Computed values

crystal; space group; case; method; remark; ¹⁷O principal hyperfine coupling constant (smallest in magnitude) [MHz]; principal component of A(¹⁷O) with the second-largest magnitude [MHz]; principal component of A(¹⁷O) with the largest absolute value [MHz]; core-polarisation term of the isotropic ¹⁷O HFCC [MHz]
cubic Y2O3; Ia-3, no. 206; Hf-for-Y substitution paired with a Zr-for-Y substitution, charge +1, spin 1/2, on the Y site with 6 O at a mean 2.28 Å and the Y site with 6 O at a mean 2.28 Å, about C1 symmetry, nucleus: O with 1 Zr at 2.13 Å and 3 Y at 2.26 to 2.33 Å, 2.13 Å from the atom with the most spin; hybrid DFT (HSE06); -; -4.27; -4.94; -20.6; 3.10
monoclinic ZrO2; -; Sc-for-Zr substitution paired with interstitial H, charge +1, spin 1/2, about C1 symmetry, nucleus: O with 1 H at 1.85 Å, 2 Zr at 2.07 to 2.20 Å and 1 Sc at 2.11 Å, 2.68 Å from the atom with the most spin; hybrid DFT (HSE06); a lower, rearranged state exists; -2.24; -2.75; -40.3; 10.7
monoclinic HfO2; P21/c; Sn on Hf's site next to Ti on Hf's site, charge +1, spin 1/2, about C1 symmetry, nucleus: O with 3 Hf at 2.03 to 2.15 Å, 2.72 Å from the atom with the most spin; hybrid DFT (HSE06); -; -0.08; 0.11; -20.7; 5.70
corundum (Al2O3); -; interstitial Ag, charge 0, spin 1/2, about C3 symmetry, nucleus: O with 4 Al at 1.80 to 2.00 Å, 4.42 Å from the atom with the most spin, mean of 3 alike; hybrid DFT (HSE06); this charge is never the stable one; -8.17; -8.24; -10.2; 0.27